RPBE//r2SCAN+rVV10 run on ZnF₂(110) + 1 ZnF₂ unit, ligand transfer F* + Sn(acac)2 → acac* + SnF(acac), which hands acac to the added Zn atom (originally bonded to 5 F), 1.65 nm² cell (remark: r2SCAN+rVV10 missed its lab check on barriers; a higher saddle may lie on the way; a lower path may exist; the saddle covers only a later part of the step; the saddle covers only part of the step) finished: E_a,rev (from an intermediate) = 0.71 eV
r2SCAN+rVV10 run on wurtzite-phase ZnO(0001) after fluorination, with 5.6 bridging F per nm², etch step *ZnF2 + *O + HF(g) + HF(g) → *ZnF2-F + *O-H + HF(g), where F is shared with Zn and Zn (HF splitting its H-F bond over ZnF2 and O, with a second HF as the proton's relay), 1.08 nm² cell (remark: not checked against measurements; a barrierless path may exist; a higher saddle may lie on the way; other bonds change too; the polar slab has an unscreened field; the product isn't quite the equation's; the saddle covers only a later part of the step; the saddle covers only part of the step) finished: transition-state energy relative to the adsorbed products = 0.24 eV
RPBE//r2SCAN+rVV10 run on bare m-HfO₂(-111), reaction AlCl3 → AlCl2* + Cl* (dissociative adsorption), 1.31 nm² cell (remark: r2SCAN+rVV10 missed its lab check on barriers; a higher saddle may lie on the way; the saddle covers only a later part of the step; the saddle covers only part of the step) finished: barrier ΔE‡ to the back reaction = 0.22 eV
HSE06-D3(BJ)//r2SCAN+rVV10 run on β-Si₃N₄(0001) with surface densities of 6.0 NH₂/nm² and 6.0 NH/nm², etch step (*N)2(*NH)Si(NH2) + HF(g) + HF(g) → (*N)(*NH)SiF(NH2) + *NH + HF(g) (HF breaking the Si-N back bond (to *N), with a second HF as the proton's relay), 1.50 nm² cell (remark: r2SCAN+rVV10 missed its lab check on barriers; a higher saddle may lie on the way; the saddle covers only a later part of the step; the saddle covers only part of the step) finished: E_a,rev (from an intermediate) = 0.15 eV
HISS run on silicon dangling bond back-bonded to three silicon atoms near the interface of HfSiO₄ with Si(001), 0.6 Å into the Si from interface 1, the upper (001) face of Si against HfSiO4, total charge 0, reaction: Si• + H2S → Si-SH + H (remark: one path at one site in one model; a route with other bond changes is lower; the released atom ends up bonded, not free; an end point may not be fully relaxed; more than one step, with one saddle converged; not checked against measurements) finished: energy of the transition state relative to the final state = 0.39 eV
HSE06 run on a regular Zn-O bond near the interface of amorphous Al2O3 on ZnO(11-20), 0.1 Å into the ZnO from interface 1, total charge 0, reaction: Zn-O + H2 → Zn-H + H-O (remark: one path at one site in one model; not checked against measurements) finished: energy of the transition state relative to the final state = 0.41 eV
HSE06-D3(BJ)//r2SCAN+rVV10 run on clean Si(100) p(2×2) with buckled dimers, reaction Zr(NEtMe)4 → Zr(NEtMe)3* + NEtMe* (dissociative adsorption), 1.18 nm² cell (remark: r2SCAN+rVV10 missed its lab check on barriers; a higher saddle may lie on the way; crowded by its periodic images; the saddle covers only a later part of the step; the saddle covers only part of the step) finished: barrier ΔE‡ to the back reaction = 0.25 eV
rev-vdW-DF2//r2SCAN+rVV10 run on InN(0001) with H background coverage around the reaction site, reaction NH2* + H* → NH3(g) (recombinative desorption) at two neighbouring top atoms (In-NH2 and In-H), H on three top atoms in four, 1.30 nm² cell (remark: r2SCAN+rVV10 missed its lab check on barriers; a structure isn't fully relaxed; its electronic state is in doubt; the surface rearranged as it relaxed) finished: barrier for the back reaction of the adsorbed products = 1.46 eV, overall energy barrier including desorption (largest rise from any state to a later one) = 1.25 eV
HISS run on near-interface As dangling bond back-bonded to one Al, one Ga and one In in Al₂O₃/As-terminated In₀.₅Ga₀.₅As(001), 1.0 Å into the In0.5Ga0.5As from interface 2, the lower As-terminated (001) face of In0.5Ga0.5As against Al2O3, total charge 0, reaction: As• + H2S → As-SH + H (remark: one path at one site in one model; the released atom ends up bonded, not free; an end point may not be fully relaxed; the end is hardly a minimum; the climb out of an intermediate well exceeds this barrier; more than one step, with one saddle converged; HSE06 and r2SCAN have different tops; no saddle lies above both ends; not checked against measurements) finished: energy of the transition state relative to the final state = 0.13 eV
RPBE//r2SCAN+rVV10 run on hydroxylated β-Ga₂O₃(010) slab with a terminal OH density of 5.8 nm⁻² and a bridging OH density of 5.8 nm⁻², etch step *Ga + *OH + HI(g) → *Ga-I + H2O(g) (HI turning OH into H2O), 1.37 nm² cell (remark: not checked against measurements; a barrierless path may exist; a higher saddle may lie on the way; the saddle covers only a later part of the step; the saddle covers only part of the step) finished: transition-state energy relative to the adsorbed products = 0.12 eV
HSE06 run on a Ge dangling bond (backed by two Si and one Ge) near the interface of SiO2 on relaxed Si0.75Ge0.25(001), 0.9 Å into the Si0.75Ge0.25 from interface 1, total charge +1, reaction: Ge-H → bare Ge + H in a nearby bond (remark: one path at one site in one model; the products have a lower arrangement; this method missed its lab check) finished: energy of the transition state relative to the final state = 0.32 eV
rev-vdW-DF2//r2SCAN+rVV10 run on Si₀.₅Ge₀.₅(100)-(2×1) with one Cl per dimer atom, etch step (*Ge)SiCl3 + Cl(g) → *Ge• + SiCl4(g) (Cl• breaking the last Si-Ge back bond, from the Si side; once the site has reacted with 2 Cl2), at a site where one Si atom starts bonded to Cl at 2.07, Cl at 2.07, Cl at 2.09, Cl at 2.68, Ge at 2.55 Å, 1.22 nm² cell (remark: r2SCAN+rVV10 missed its lab check on barriers; includes the strain of a crowded layer; one random arrangement of the alloy; other bonds change too; semilocal DFT tends to lower or remove radicals' barriers) finished: E_TS − E_products(ads) = 4.33 eV
HSE06-D3(BJ)//r2SCAN+rVV10 run on a-SiO₂, surface OH number density = 4.1 per nm², etch step (*O)2Si(OH)2 + HF(g) + NH3(g) → (*O)SiF(OH)2 + *OH + NH3(g) (HF breaking the Si-O back bond, with NH3 as the proton's relay), at a site where one Si atom starts bonded to O at 1.60, O at 1.63, O at 1.64, O at 1.64 Å, 1.45 nm² cell (remark: r2SCAN+rVV10 missed its lab check on barriers; a higher saddle may lie on the way; one patch of a glass that a learned potential made; one site of one small amorphous model; the saddle covers only a later part of the step; the saddle covers only part of the step; the surface is metastable, as it has a lower form) finished: E_TS − E_products(ads) = 0.12 eV
rev-vdW-DF2//r2SCAN+rVV10 run on bare c(4×4)β-reconstructed AlAs(001) surface, reaction AsH2C(CH3)3(g) → AsHC(CH3)3* + H* (dissociative adsorption) at the two atoms of one dimer (bare As and bare As), the dimer is the middle one of its block, 1.28 nm² cell (remark: r2SCAN+rVV10 missed its lab check on barriers; other bonds change too) finished: ΔE‡_rev = 0.40 eV
r2SCAN+rVV10 run on an O vacancy near the interface of Al2O3 on In-terminated InP(001), 0.1 Å into the amorphous Al2O3 from interface 1, the upper cation-terminated (001) face of InP against Al2O3, total charge 0, reaction: the O vacancy + H2 → 2 H on its cations (remark: one path at one site in one model; the products have a lower arrangement; not checked against measurements) finished: energy of the transition state relative to the final state = 1.01 eV, reaction energy = -0.10 eV
HSE06-D3(BJ)//r2SCAN+rVV10 run on H/Ge(001)-(2×1), H-covered everywhere but the reaction site, reaction SnH3* + H* → SnH2* + H2(g) (elimination from an adsorbed fragment; the group's H leaves with the other site's H) at the two atoms of one dimer (Ge-SnH3 and Ge-H), 2.56 nm² cell (remark: not checked against measurements; the path's product lies well above the lowest) finished: barrier for the back reaction of the adsorbed products = 0.08 eV